Formula & Space group & Functional & Specific isochoric heat capacity c$_{v}$ at T = 298 K [J/(g K)] \\
\hline
cubic ordered Mg$_{0.75}$Cd$_{0.25}$S & P$\bar{4}$3m & DFT-r2SCAN & 0.565 \\
orthorhombic Mg$_{2}$TiSiN$_{4}$ & Pmn2$_{1}$ & DFT-r2SCAN & 0.722 \\
orthorhombic V$_{2}$O$_{3}$F & Imma & r²SCAN+U & 0.664 \\
hexagonal BaYSi$_{4}$N$_{7}$ & P6$_{3}$mc & DFT-r2SCAN & 0.466 \\
monoclinic barium zinc pyrovanadate & P2_1/c & DFT-r2SCAN & 0.494 \\
monoclinic Sr$_{8}$RhSi$_{2}$O$_{14}$ & C2 & DFT-r2SCAN & 0.454 \\
monoclinic potassium 5-azidotetrazolate (KCN$_{7}$) & P2$_{1}$/c & DFT-r2SCAN & 0.854 \\
tetragonal lithium iodate & - & DFT-r2SCAN & 0.515 \\
C2H8ONI & P-1 & r²SCAN+rVV10 & 0.630 \\
Ba6Sc2W3O18 & R-3m & DFT-r2SCAN & 0.331 \\
tetragonal SrAgSeF & P4/nmm & DFT-r2SCAN & 0.324 \\
triclinic CoMnV$_{4}$O$_{12}$ & P1 & r²SCAN+U & 0.646 \\
orthorhombic HgBeS$_{2}$ & Pna2$_{1}$ & DFT-r2SCAN & 0.308 \\
trigonal BaZnOSe & P3m1 & DFT-r2SCAN & 0.307 \\
monoclinic CaLa$_{2}$Se$_{4}$ & P2/m & r²SCAN+rVV10 & 0.266 \\
monoclinic LaY$_{3}$O$_{6}$ & C2 & DFT-r2SCAN & 0.410 \\